Simulation summary

Q: What does HSE06 give for IrSBr in Pmmn, no. 59?
A: The computed least direct gap is 1.14 eV.